- cubic C3 Ge1 Si4 in No. 215, neutral Ge-on-Si antisite defect, 32 atoms per supercell: SCAN (remark: doubtful) density of states within about 0.4 eV of the Fermi level 0.094 states/eV per atom
- hexagonal N2 Ta1 V1 in No. 187, neutral vacant Ta site, 36 atoms per supercell: PBEsol (remark: doubtful: the average over energy may be far from the value at the Fermi level itself, and can even change the other way) density of states within about 0.4 eV of the Fermi level 0.265 states/eV per atom
- MAX-phase Ti2CGe: r2SCAN density of states within about 0.4 eV of the Fermi level 0.386 states/eV per atom
- hexagonal N2 Sc1 Ta1 in No. 194: PBEsol density of states within about 0.4 eV of the Fermi level 0.045 states/eV per atom